Calculated properties

compound, space group, functional, result
Rb2Ba3Cu2Sb2S10, C2/m, r²SCAN+rVV10, "rms displacement at 298 K (Cu, a) 0.152 Å; rms displacement at 298 K (Cu, b) 0.129 Å; rms displacement at 298 K (Cu, c) 0.137 Å; rms displacement at 298 K (Sb, a) 0.110 Å; rms displacement at 298 K (Sb, b) 0.109 Å; rms displacement at 298 K (Sb, c) 0.119 Å"
barium hexatitanate (BaTi6O13), P-1, r2SCAN, "rms displacement at 298 K (O, a) 0.076 Å; rms displacement at 298 K (O, b) 0.076 Å; rms displacement at 298 K (O, c) 0.078 Å"
PbFe2(AsO4)2(OH)2, C2/m, r²SCAN+U, "rms displacement at 298 K (H, a) 0.184 Å; rms displacement at 298 K (H, b) 0.154 Å; rms displacement at 298 K (H, c) 0.114 Å; rms displacement at 298 K (As, a) 0.069 Å; rms displacement at 298 K (As, b) 0.076 Å; rms displacement at 298 K (As, c) 0.071 Å"
SnB2O3F2, P31m, r²SCAN+rVV10, "rms displacement at 298 K (F, c) 0.083 Å; rms displacement at 298 K (F, perpendicular to c) 0.093 Å"
Ca2(O2)F2, C2/m, r2SCAN, "rms displacement at 298 K (F, a) 0.095 Å; rms displacement at 298 K (F, b) 0.091 Å; rms displacement at 298 K (F, c) 0.094 Å"
tetragonal beta-bismuth(III) oxide, -, r2SCAN, "rms displacement at 298 K (Bi, c) 0.094 Å; rms displacement at 298 K (Bi, perpendicular to c) 0.096 Å; rms displacement at 298 K (O, c) 0.116 Å; rms displacement at 298 K (O, perpendicular to c) 0.126 Å"
BaAlGeF, P4/nmm, r2SCAN, "rms displacement at 298 K (F, c) 0.117 Å; rms displacement at 298 K (F, perpendicular to c) 0.107 Å"
BiZn2ScO6, R3, r2SCAN, "rms displacement at 298 K (Bi, c) 0.063 Å; rms displacement at 298 K (Bi, perpendicular to c) 0.059 Å; rms displacement at 298 K (Zn, c) 0.104 Å; rms displacement at 298 K (Zn, perpendicular to c) 0.080 Å; rms displacement at 298 K (Sc, c) 0.071 Å; rms displacement at 298 K (Sc, perpendicular to c) 0.068 Å"
strontium molybdate(IV) (SrMoO3), P2_1/m, r²SCAN+U, "rms displacement at 298 K (Sr, a) 0.089 Å; rms displacement at 298 K (Sr, b) 0.084 Å; rms displacement at 298 K (Sr, c) 0.085 Å; rms displacement at 298 K (Mo, a) 0.052 Å; rms displacement at 298 K (Mo, b) 0.054 Å; rms displacement at 298 K (Mo, c) 0.052 Å"
TmAsS, Pnma, r2SCAN, "rms displacement at 298 K (S, a) 0.075 Å; rms displacement at 298 K (S, b) 0.072 Å; rms displacement at 298 K (S, c) 0.073 Å"
Ba7Sc(BO3)6, R-3, r2SCAN, "rms displacement at 298 K (Ba, c) 0.100 Å; rms displacement at 298 K (Ba, perpendicular to c) 0.105 Å; rms displacement at 298 K (Sc, c) 0.076 Å; rms displacement at 298 K (Sc, perpendicular to c) 0.083 Å; rms displacement at 298 K (B, c) 0.089 Å; rms displacement at 298 K (B, perpendicular to c) 0.094 Å"
K5ScO4, Pmmn, r2SCAN, "rms displacement at 298 K (O, a) 0.134 Å; rms displacement at 298 K (O, b) 0.129 Å; rms displacement at 298 K (O, c) 0.127 Å"
YBi2O4Br, P4/mmm, r2SCAN, "rms displacement at 298 K (Y, c) 0.088 Å; rms displacement at 298 K (Y, perpendicular to c) 0.070 Å; rms displacement at 298 K (Bi, c) 0.077 Å; rms displacement at 298 K (Bi, perpendicular to c) 0.074 Å; rms displacement at 298 K (O, c) 0.095 Å; rms displacement at 298 K (O, perpendicular to c) 0.079 Å"
PbGaO(BO3), Pnma, r2SCAN, "rms displacement at 298 K (Pb, a) 0.093 Å; rms displacement at 298 K (Pb, b) 0.093 Å; rms displacement at 298 K (Pb, c) 0.076 Å; rms displacement at 298 K (Ga, a) 0.089 Å; rms displacement at 298 K (Ga, b) 0.062 Å; rms displacement at 298 K (Ga, c) 0.077 Å"
NaSi3BO8, P-1, r2SCAN, "rms displacement at 298 K (Na, a) 0.155 Å; rms displacement at 298 K (Na, b) 0.170 Å; rms displacement at 298 K (Na, c) 0.127 Å; rms displacement at 298 K (Si, a) 0.068 Å; rms displacement at 298 K (Si, b) 0.068 Å; rms displacement at 298 K (Si, c) 0.065 Å"
NaGdSe2, R-3m, r²SCAN+rVV10, "rms displacement at 298 K (Na, c) 0.126 Å; rms displacement at 298 K (Na, perpendicular to c) 0.138 Å; rms displacement at 298 K (Gd, c) 0.103 Å; rms displacement at 298 K (Gd, perpendicular to c) 0.081 Å; rms displacement at 298 K (Se, c) 0.095 Å; rms displacement at 298 K (Se, perpendicular to c) 0.090 Å"
Ag3CrF7, Cm, r²SCAN+U, "rms displacement at 298 K (F, a) 0.142 Å; rms displacement at 298 K (F, b) 0.152 Å; rms displacement at 298 K (F, c) 0.164 Å"
KLiPO3F·H2O, P2_1/c, r2SCAN, "rms displacement at 298 K (O, a) 0.143 Å; rms displacement at 298 K (O, b) 0.144 Å; rms displacement at 298 K (O, c) 0.129 Å; rms displacement at 298 K (F, a) 0.167 Å; rms displacement at 298 K (F, b) 0.115 Å; rms displacement at 298 K (F, c) 0.174 Å"
Rb2Cu(H2P2O7)2·2H2O, P-1, r2SCAN, "rms displacement at 298 K (Rb, a) 0.168 Å; rms displacement at 298 K (Rb, b) 0.164 Å; rms displacement at 298 K (Rb, c) 0.158 Å; rms displacement at 298 K (Cu, a) 0.110 Å; rms displacement at 298 K (Cu, b) 0.122 Å; rms displacement at 298 K (Cu, c) 0.126 Å"
Mn4Nb2O9, P-3c1, r²SCAN+U, "rms displacement at 298 K (Mn, c) 0.092 Å; rms displacement at 298 K (Mn, perpendicular to c) 0.079 Å; rms displacement at 298 K (Nb, c) 0.062 Å; rms displacement at 298 K (Nb, perpendicular to c) 0.069 Å; rms displacement at 298 K (O, c) 0.089 Å; rms displacement at 298 K (O, perpendicular to c) 0.081 Å"
Rb4HgBi2, R-3m, r²SCAN+rVV10, "rms displacement at 298 K (Rb, c) 0.230 Å; rms displacement at 298 K (Rb, perpendicular to c) 0.199 Å; rms displacement at 298 K (Hg, c) 0.172 Å; rms displacement at 298 K (Hg, perpendicular to c) 0.191 Å; rms displacement at 298 K (Bi, c) 0.171 Å; rms displacement at 298 K (Bi, perpendicular to c) 0.197 Å"
C4H6CuO6, P2_1/c, r²SCAN+rVV10, "rms displacement at 298 K (Cu, a) 0.126 Å; rms displacement at 298 K (Cu, b) 0.147 Å; rms displacement at 298 K (Cu, c) 0.130 Å; rms displacement at 298 K (H, a) 0.200 Å; rms displacement at 298 K (H, b) 0.221 Å; rms displacement at 298 K (H, c) 0.206 Å"
sternbergite (AgFe2S3), -, r2SCAN, "rms displacement at 298 K (Ag, a) 0.154 Å; rms displacement at 298 K (Ag, b) 0.152 Å; rms displacement at 298 K (Ag, c) 0.183 Å; rms displacement at 298 K (Fe, a) 0.107 Å; rms displacement at 298 K (Fe, b) 0.111 Å; rms displacement at 298 K (Fe, c) 0.126 Å"
Ba3Mn2IrO9, R-3m, r²SCAN+U, "rms displacement at 298 K (O, c) 0.088 Å; rms displacement at 298 K (O, perpendicular to c) 0.085 Å"